Calculations on a 2D sheet of H$_{3}$CdSI$_{3}$ (P1, no. 1) (4 layers) with HISS (remark: doubtful) yield an ionization potential of 5.16 eV. Calculations on the (010) surface of Cd2STe (Pmc21) (22.5 Å film) with HISS+SOC yield a theoretical smallest direct gap of 1.691 eV. Calculations on YLaAsSb(11$\bar{2}$0) surface (R3m, no. 160) (6.5 Å film) with AM05 yield an ionization potential of 3.29 eV. With HISS, we obtain for a film, in (11$\bar{2}$0) orientation, of Ti$_{3}$MgO$_{6}$ (about 8 Å thick (on the ordered crystal's own axes), with Se for the outermost O) a theoretical band gap of 1.13 eV. Calculations on PdRuZr$_{2}$(110) surface (P4/mmm, no. 123) (6.8 Å film) with DFT (PBEsol) yield a surface energy of 1.72 J/m². Calculations on ZrHf$_{4}$C$_{2}$N$_{3}$(110) surface (C2/m, no. 12) (9.1 Å film) with r2SCAN meta-GGA yield a mean distance to the nearest neighbour of 2.143 Å, a distance between the film's outermost nuclei of 8.303 Å and a shortest distance between two atoms of 2.031 Å. With HSE06+D3(BJ), we obtain for CuAgRhI6 (R3) a theoretical band gap of 0.00 eV. Calculations on Ti substituting for Hf in HfZrV4 (F-43m) (1 in 4) with r²SCAN+SOC yield a substitution energy of 0.17 eV.